Calculated properties

* Cu2GaAlTe4 [I-42m], lithium on the copper site (Li_Cu), 1 in 8: r²SCAN cell length a 6.048 Å, c-axis lattice parameter 12.09 Å, mean dopant–neighbour distance over the 4 closest atoms 2.662 Å, change in average atomic volume 0.863 %
* Zr4IrPt7Ag4 [C2/m], close pair: HSE (remark: doubtful: it includes the strain energy of another functional's geometry) pair interaction energy (negative = attractive) -0.005 eV
* Au8Ag3In2 [Cmmm], neutral Au-on-Ag antisite (12-fold site), 26-atom cell, from the pure elements: PET-MAD-S 1.6 (machine-learned potential) ΔEf 0.10 eV
* Zn4Se2STe [I-42m]: GGA-PBEsol average volume per atom 22.7 Å^3/atom